Computed values

crystal, symmetry, system, functional, DOS within ~0.4 eV of EF [states/eV per atom]
TiRh3, Pm-3m, "Re substituting for Ti, 25% Re", rVV10, 0.698